Calculated properties

CdSb6S8I4 (P-1) / r2SCAN+rVV10 / mean Bader charge (Cd): 1.02 e / mean Bader charge (Sb): 1.22 e / mean Bader charge (S): -0.83 e / mean Bader charge (I): -0.43 e
SrSn3Se4 (No. 6) / r2SCAN+rVV10 / mean Bader charge (Sr): 1.50 e / mean Bader charge (Sn): 0.85 e / mean Bader charge (Se): -1.02 e
K7SrY2B15O30 (R32) / DFT-r2SCAN / mean Bader charge (K): 0.89 e / mean Bader charge (Sr): 1.68 e / mean Bader charge (Y): 2.33 e / mean Bader charge (B): 2.41 e / mean Bader charge (O): -1.63 e
Hf2TiAs3 (No. 164) / DFT-r2SCAN / mean Bader charge (Hf): 1.75 e / mean Bader charge (Ti): 1.43 e / mean Bader charge (As): -1.64 e
FeRh4Ga3 (No. 123) / DFT-r2SCAN / mean Bader charge (Fe): 0.76 e / mean Bader charge (Rh): -0.67 e / mean Bader charge (Ga): 0.64 e
Ni8P (No. 139) / DFT-r2SCAN / mean Bader charge (Ni): 0.05 e / mean Bader charge (P): -0.36 e
Zr5TaN6 (No. 12) / DFT-r2SCAN / mean Bader charge (Zr): 1.97 e / mean Bader charge (Ta): 1.98 e / mean Bader charge (N): -1.97 e
NaLa2IrO6 (No. 14) / DFT-r2SCAN / mean Bader charge (Na): 0.86 e / mean Bader charge (La): 2.17 e / mean Bader charge (Ir): 1.99 e / mean Bader charge (O): -1.20 e
KBeVTe3 (No. 11) / r2SCAN+rVV10 / mean Bader charge (K): 0.80 e / mean Bader charge (Be): 1.55 e / mean Bader charge (V): 1.18 e / mean Bader charge (Te): -1.18 e
Rb3AuCl6 (P21/c) / r2SCAN+rVV10 / mean Bader charge (Rb): 0.87 e / mean Bader charge (Au): 0.85 e / mean Bader charge (Cl): -0.57 e
Rh3Pt3B2 (No. 63) / DFT-r2SCAN / mean Bader charge (Rh): 0.05 e / mean Bader charge (Pt): -0.27 e / mean Bader charge (B): 0.33 e
BaHfTe3 (No. 62) / r2SCAN+rVV10 / mean Bader charge (Ba): 1.40 e / mean Bader charge (Hf): 1.86 e / mean Bader charge (Te): -1.09 e
Sr6SnSi2 (No. 71) / DFT-r2SCAN / mean Bader charge (Sr): 1.19 e / mean Bader charge (Sn): -2.30 e / mean Bader charge (Si): -2.05 e
Ca2PtB10 (No. 55) / DFT-r2SCAN / mean Bader charge (Ca): 1.53 e / mean Bader charge (Pt): -0.70 e / mean Bader charge (B): -0.24 e
Ca2PbHgCl8 (No. 10) / r2SCAN+rVV10 / mean Bader charge (Ca): 1.61 e / mean Bader charge (Pb): 1.36 e / mean Bader charge (Hg): 1.00 e / mean Bader charge (Cl): -0.70 e
Sr2MnPt4Si3 (No. 115) / DFT-r2SCAN / mean Bader charge (Sr): 1.41 e / mean Bader charge (Mn): 0.82 e / mean Bader charge (Pt): -1.43 e / mean Bader charge (Si): 0.69 e
Na2CaF4 (No. 141) / DFT-r2SCAN / mean Bader charge (Na): 0.89 e / mean Bader charge (Ca): 1.68 e / mean Bader charge (F): -0.87 e
CaBiCuS3 (P21/m) / DFT-r2SCAN / mean Bader charge (Ca): 1.54 e / mean Bader charge (Bi): 1.40 e / mean Bader charge (Cu): 0.40 e / mean Bader charge (S): -1.11 e
Na2CoCl4 (No. 62) / r2SCAN+U / mean Bader charge (Na): 0.89 e / mean Bader charge (Co): 1.23 e / mean Bader charge (Cl): -0.75 e
KInF4 (No. 62) / DFT-r2SCAN / mean Bader charge (K): 0.91 e / mean Bader charge (In): 2.20 e / mean Bader charge (F): -0.78 e
Ca2Pd4GeSi (No. 164) / DFT-r2SCAN / mean Bader charge (Ca): 1.43 e / mean Bader charge (Pd): -0.76 e / mean Bader charge (Ge): 0.01 e / mean Bader charge (Si): 0.17 e
TiPd5Au6 (No. 65) / DFT-r2SCAN / mean Bader charge (Ti): 1.65 e / mean Bader charge (Pd): -0.04 e / mean Bader charge (Au): -0.24 e
TlAgInBr5 (No. 15) / r2SCAN+rVV10 / mean Bader charge (Tl): 0.72 e / mean Bader charge (Ag): 0.51 e / mean Bader charge (In): 1.44 e / mean Bader charge (Br): -0.54 e
TiNbMoIr (No. 216) / DFT-r2SCAN / mean Bader charge (Ti): 1.41 e / mean Bader charge (Nb): 1.09 e / mean Bader charge (Mo): -0.42 e / mean Bader charge (Ir): -2.08 e
Zr2Rh2Sn (No. 127) / DFT-r2SCAN / mean Bader charge (Zr): 1.63 e / mean Bader charge (Rh): -1.45 e / mean Bader charge (Sn): -0.36 e
trirutile-type MgTa2O6 / DFT-r2SCAN / mean Bader charge (Mg): 1.77 e / mean Bader charge (Ta): 3.07 e / mean Bader charge (O): -1.32 e
CsYSiO4 (No. 11) / DFT-r2SCAN / mean Bader charge (Cs): 0.88 e / mean Bader charge (Y): 2.26 e / mean Bader charge (Si): 3.28 e / mean Bader charge (O): -1.61 e
NaAsTeO6 (P-31c) / DFT-r2SCAN / mean Bader charge (Na): 0.91 e / mean Bader charge (As): 2.85 e / mean Bader charge (Te): 3.41 e / mean Bader charge (O): -1.19 e
MgNiPt6 (No. 123) / DFT-r2SCAN / mean Bader charge (Mg): 1.66 e / mean Bader charge (Ni): 0.57 e / mean Bader charge (Pt): -0.37 e
CeU4O10 (No. 166) / r2SCAN+U / mean Bader charge (Ce): 2.30 e / mean Bader charge (U): 2.67 e / mean Bader charge (O): -1.30 e
C7H10F6O4 (C2/c) / r2SCAN+rVV10 / mean Bader charge (C): 0.98 e / mean Bader charge (H): 0.18 e / mean Bader charge (O): -1.15 e / mean Bader charge (F): -0.68 e
Ni2InTaO6 (No. 146) / r2SCAN+U / mean Bader charge (Ni): 1.32 e / mean Bader charge (In): 2.01 e / mean Bader charge (Ta): 3.02 e / mean Bader charge (O): -1.28 e